{"compound": "PtGe₃Se₂Te₂", "space_group": "C2/m, no. 12", "method": "DFT-PBEsol", "mean distance from the Pt site to its 6 nearest neighbours [Å]": 2.660}
{"compound": "Ni₄PtGe₃", "space_group": "Pm, no. 6", "method": "DFT (LDA)", "mean distance from the Pt site to its 6 nearest neighbours [Å]": 2.592}